PBEsol, Reuss's bound at 300 K run on cubic LaB6 [Pm-3m, cubic] finished: Reuss lower bound on the bulk modulus at T = 300 K from GGA-PBEsol = 173 GPa [measured: bulk modulus = 170 GPa (single crystal, 200 K, ultrasonic)]
PBEsol, Reuss's bound at 300 K run on L12 NbIr3 finished: Reuss lower bound on the bulk modulus at T = 300 K from GGA-PBEsol = 337 GPa
PBEsol, Reuss's bound at 300 K run on LaFePO [P4/nmm] finished: Reuss lower bound on the bulk modulus at T = 300 K from GGA-PBEsol = 107 GPa
PBEsol, Reuss's bound at 300 K run on cubic Tl4Te3 [I-43d, cubic] finished: Reuss lower bound on the bulk modulus at T = 300 K from GGA-PBEsol = 31.1 GPa